{"compound": "Sr3In2GeSi", "space_group": "Imm2, No. 44", "method": "r2SCAN", "number of 5s electrons per indium atom in filled states": 1.2, "band center ε_5s − E_F of occupied In states [eV]": -6.07, "number of 5p electrons per indium atom in filled states": 2.5, "band center ε_5p − E_F of occupied In states [eV]": -2.54, "number of 4s electrons per germanium atom in filled states": 1.5, "band center ε_4s − E_F of occupied Ge states [eV]": -8.19}